Calculated properties

## Cl diffusion into the Al-terminated Al3Ti(110) surface, 1.4 chlorine atoms per square nanometre, from its most stable site on the surface to its most stable site 2.15 to 5 Å down
BEEF-vdW on rescaled rev-vdW-DF2 geometries results
remark: not checked against measurements; the saddle leads to a state with a displaced host atom
overall ΔE‡ (no ZPE correction): 5.91 eV

## H_Si in tetragonal MoSi2(110) (Mo/Si termination, site depth 2.3 Å), H sitting off-center within the vacancy, E_f of the vacancy included
BEEF-vdW on rescaled rev-vdW-DF2 geometries results
remark: the same calculation in rev-vdW-DF2 missed its lab check on pure metals
replacement energy of Si by H, with ½ H2(g) as the H source and solid Si as the Si reservoir: 2.83 eV
segregation energy relative to the equivalent site 4.5 Å below the surface (negative if this site is favored): 0.34 eV

## amorphous oxide of In and Ga in the atomic ratio 1:1, O atom (bonded to 3 In; 2.81 Å from the defect) at interstitial H (charge +1; as a hydroxyl; nearest metals Ga at 2.5 Å, In at 2.7 Å, In at 2.7 Å, Ga at 2.8 Å and In at 3.1 Å)
r²SCAN results
remark: not checked against measurements; a learned potential made the glass; without the cell's charged background, about 0.2 eV higher per unit of positive charge; with the core hole its sign may differ
initial-state O 1s binding energy relative to the average for oxygen in the defect-free film: -0.31 eV
initial-state ΔBE(O 1s) vs. the same atom without the defect: -0.03 eV

## Ta (space group Im-3m), in tension along [110], other stresses relaxed
r²SCAN results
remark: past the first instability in r2SCAN
deformation energy ΔE at 7.5% strain in tension: 52.2 meV per atom

## reaction Rh(cod)(Cp)* + H* → Rh(cod)* + CpH* on Rh(211) precovered with 11.2 H per nm², 1.78 nm² cell, cod: 1,5-cyclooctadiene
RPBE//rev-vdW-DF2 results
remark: an adsorbate's ring lies on the surface, and has nearly left its metal; the barrier may be too high, as the path starts above the reactants' lowest state; the barrier may be too low, as DFT didn't follow the whole path; DFT didn't follow the whole path
activation energy Ea (reference: reactants adsorbed separately): 2.03 eV

## low-density a-InGaZnO4 (ρ = 5.53 g/cm³), O atom (bonded to 1 Ga and 2 Zn; 3.45 Å from the defect) at an O vacancy (charge +2; the missing O was bonded to 1 In, 1 Ga and 2 Zn; nearest metals Zn at 1.5 Å, Ga at 2.3 Å, In at 2.4 Å, Ga at 3.2 Å and Zn at 3.3 Å)
LAK on r2SCAN geometries results
remark: such values missed their lab check; a learned potential made the glass
¹⁷O quadrupolar coupling constant C_Q: 4.98 MHz

## step in which adsorbed MoO2(CH3)I and adsorbed H react to give adsorbed MoO2I and adsorbed CH4 on Mo(111)
RPBE//rev-vdW-DF2 results
activation energy Ea (reference: reactants adsorbed separately): 0.73 eV

## InSb (space group F-43m) doped with 2.3×10²⁰ cm⁻³ Si occupying 1.56% of the In sublattice, periodically repeated neutral impurity, at the pure host's r2SCAN+rVV10 lattice constants, SOC not included
TASK on r2SCAN geometries results
remark: the same calculation in HSE06 missed its lab check
calculated host band gap change from the same number of free electrons alone (jellium countercharge, no dopant atoms): -0.005 eV

## cobalt aluminide (space group Pm-3m), vacancies created by randomly removing Al atoms, 24% Al-site defects, equivalent to 11.8 in every 100 lattice sites, spins initialized ferromagnetically
GGA-PBEsol results
remark: not fully relaxed
shortest Al–Al distance: 2.60 Å
d_min(Al–Co): 2.26 Å
shortest Co–Co distance: 2.19 Å

## baddeleyite (zirconia), defect pair of a Ca-for-Zr substitution and an O monovacancy, charge -1, spin 1/2, on the O site with 3 Zr at a mean 2.09 Å, about C1 symmetry, nucleus: Zr with 7 O at 2.06 to 2.27 Å, 3.4 Å from the atom with the most spin
PBEsol on HSE06 geometries results
remark: hardly checked against measurements for such a metal; the orbital term is left out, and may be large; the isotropic part lacks core polarization
Zr-91 spin-dipolar hyperfine constant A_dip (A∥ = A_iso + 2A_dip): 0.45 MHz

## SnF4(001), reaction Sn(NH2)2* + F* + NH3(g) → Sn(NH2)3* + HF(g) at a top Sn atom (originally bonded to 6 F), 1.65 nm² cell
ωB97M-V//r2SCAN+rVV10 results
remark: not checked against measurements
reaction energy for uptake of the ligand: 0.09 eV

## oxygen vacancy near the HfO2/GaN(0001) interface, 0.8 Å from the Ga-face GaN (0001) interface (interface 1) into the amorphous HfO2, bonded to 1 Ga + 2 Hf
TASK results
remark: one site in one model; a metastable level in HSE06; includes a wider rearrangement of the stack; not converged with the cell's size; a lower structure may be missing; the same calculation in HSE06 missed its lab check
ε(+2/+1) − E_VBM, GaN: 1.53 eV

## SiH3(NMe2) adsorbed on hydroxylated tetragonal SrTiO3(001), SrO-ended, with 3.3 OH that bridge two Sr and 3.3 lattice OH per nm², molecular adsorption, coverage 0.83 nm⁻²
rev-vdW-DF2//r2SCAN+rVV10 results
remark: not checked against measurements; the real surface's reconstruction is left out; the surface is metastable, as it has a lower form; a bond of the surface opens
electronic adsorption energy ΔE_ads, exothermic negative: -1.23 eV

## an O vacancy near the interface of HfSiO4 on Si(001), 1.2 Å into the amorphous HfSiO4 from interface 2, the lower (001) face of Si against HfSiO4, at a site bonded to 1 Hf + 1 Si, Fermi level at the VBM of Si, against O2 molecules
HSE06 results
remark: one site in one model; not checked against measurements
E_form(q = +1): 6.05 eV
E_form(q = 0): 5.74 eV

## Al(N(CH3)2)2Cl surface species on the (Al,Ru)-terminated RuAl(110) facet
detailed balance with unit sticking on RPBE//rev-vdW-DF2 results
remark: the same calculation in rev-vdW-DF2 missed its lab check on binding energies
log10 of the desorption rate constant in s⁻¹ at 200 °C: 8.4
log10 of the desorption rate constant in s⁻¹ at 300 °C: 10.3
log10 of the desorption rate constant in s⁻¹ at 400 °C: 11.7

## silica, lattice O atom given an initial recoil energy, α-quartz lattice, CN = 2 (Si), N_atoms = 180, T = 0 K, angle of recoil to [10-10] ≈ 3°, to an outward bond vector = 28°, impact parameter b = 0.8 Å for Si at 1.4 Å along the recoil direction, E_PKA = 35.7 eV, single run
r2SCAN molecular dynamics results
potential energy relative to the perfect crystal at 2.71 fs: 8.87 eV
potential energy relative to the perfect crystal at 3.83 fs: 14.59 eV
potential energy relative to the perfect crystal at 5.74 fs: 10.45 eV
potential energy relative to the perfect crystal at 8.84 fs: 8.46 eV
potential energy relative to the perfect crystal at 12.82 fs: 13.71 eV
potential energy relative to the perfect crystal at 18.37 fs: 15.09 eV

## H/Ge(001)-(2×1), reaction SiH4(g) + H* → SiH3* + H2(g) (exchange with a surface group; the molecule's Si atom gives one of its own H atoms to the leaving group, and takes the surface's) at a surface Sn atom next to Ge, periodic surface cell, 2.56 nm²
ωB97M-V//r2SCAN+rVV10 with a CCSD(T) cluster correction results
remark: not checked against measurements
E_ads before reaction (negative = bound): -0.26 eV
reaction energy from separated reactants to separated products: -0.31 eV
reaction energy to the adsorbed product state, referenced to the separated reactants, before desorption: -0.38 eV
desorption energy of the gas-phase product: 0.07 eV

## Si on Hf's site near the interface of monoclinic HfO2(001) on amorphous SiO2, 1.3 Å from interface 1 on the m-HfO2 side, 7-fold O-coordinated site
HSE06 results
remark: one site in one model; this method missed its lab check
17O isotropic hyperfine interaction at the main spin-bearing atom, charge state +1: -61.0 MHz

## zinc-blende GaAs (space group F-43m), interstitial Pt, charge +1, spin 1/2, about C1 symmetry, nucleus: As with 4 Ga at 2.46 to 2.54 Å and 1 Pt at 2.62 Å, 4.28 Å from the atom with the most spin
PBEsol on HSE06 geometries results
remark: the isotropic part lacks core polarization; in a test radical the isotropic part was over 25% off the all-electron value
isotropic part of the ⁷⁵As hyperfine interaction: -0.11 MHz
b(⁷⁵As) (anisotropic hf term, A∥ = a + 2b): 16.3 MHz

## Pt(CH3)2(cod)(g) + Al(CH3)2Cl(g) → Pt(CH3)(cod)Cl(g) + Al(CH3)3(g), cod: 1,5-cyclooctadiene
PW6B95-D3(BJ)//ωB97X-D3(BJ) results
remark: not checked against measurements; the saddle lies below the separated products; part of the path wasn't followed, so the barrier may be higher
enthalpy of the singlet transition state relative to the separated reactants at 298 K: -6.1 kJ mol⁻¹

## bare C54-TiSi2(001), Cl atom (bonded to Ti of the surface; one of 3 alike) of reacted GaCl3 (split into Ga (on Si) and 3 × Cl (on Ti)), coverage 0.64 per nm²
r2SCAN+rVV10 results
remark: the thin slab distorts; the surface is metastable, as it has a lower form; other products may be lower
Cl–Ti bond length to the surface: 2.32 Å
height along the surface normal, measured from the adsorbate-free slab's topmost heavy atom: 2.4 Å

## zinc-blende gallium phosphide (space group F-43m), Si-for-P substitution, spin-polarized, total moment 1 μB at charge state 0 and 0 μB at charge state -1
HISS results
remark: such values missed their lab check
effective mode energy in charge state 0, one-dimensional 0/-1 configuration coordinate: 21 meV
E_rel (q = -1, from the q = 0 geometry): 0.30 eV
Huang-Rhys parameter for charge state -1, from the relaxed geometry of charge state 0: 9.7
effective mode energy in charge state -1, one-dimensional 0/-1 configuration coordinate: 30 meV
emission FWHM at 0 K for electron capture in charge state 0: 0.24 eV

## aqueous-phase HF2⁻ attack cleaving the B–O linkage of a B(OH)2-OSi(OH)3 cluster representing borosilicate glass, etchant at 1 mol/L, no additional explicit waters, associative path
DLPNO-CCSD(T)/CBS//B3LYP-D4 plus ωB97M-V/SMD solvation results
remark: this method missed its lab check; with so few waters the separated reactants lie too high, so the etchant seems too reactive
complexation free energy at 25 °C (reactant complex minus separated reactants): -11.2 kJ mol⁻¹
Gibbs energy of activation for TS1 measured from the separated reactants (B-F formation and H transfer, 25 °C): 21.2 kJ mol⁻¹
ΔG(INT) vs. separated reactants (adduct, 25 °C): -13.8 kJ mol⁻¹
ΔG(separated reactants → TS2) for B–O bond cleavage with transfer of hydrogen at 25 °C: 45.6 kJ mol⁻¹
ΔG of the product complex vs. separated reactants (25 °C): -34.1 kJ mol⁻¹

## amorphous In-Ga-Zn oxide (In:Ga:Zn = 4:2:3), In atom (neighbours O at 2.00, 2.11, 2.23 and 2.38 Å; H at 2.08 Å; nearest metal Zn at 2.88 Å; 2.03 Å from the defect) at an O vacancy holding one H (charge 0; as H on metal; the missing O was bonded to 3 In; nearest metals In at 2.0 Å, In at 2.0 Å, In at 2.3 Å, Zn at 2.8 Å and Zn at 3.0 Å)
HSE06 on r2SCAN geometries results
remark: not checked against measurements; a learned potential made the glass; it may ionize in a larger cell; this method's Ga and In couplings were 30 to 70% too small in two measured radicals; the isotropic part lacks core polarization; this form is never the stable one in HSE06
A_iso(¹¹⁵In): 359 MHz
principal hyperfine parameter Aii of ¹¹⁵In (smallest in magnitude): 316 MHz
principal hyperfine parameter Aii of ¹¹⁵In (second largest in magnitude): 327 MHz
principal hyperfine parameter Aii of ¹¹⁵In (largest in magnitude): 435 MHz